Calculated properties

* NaBiTi$_{2}$O$_{6}$ (sodium bismuth titanate) (space group P4mm): DFT (r2SCAN) density ρ 5.99 g/cc, energy relative to competing phases 60 meV per atom, cohesion energy 5.56 eV/atom [experimental value: Na0.5Bi0.5TiO3 (alloy, rhombohedral perovskite, R3c): density 6.01 g/cm³ (ceramic, X-ray density, powder XRD Rietveld)]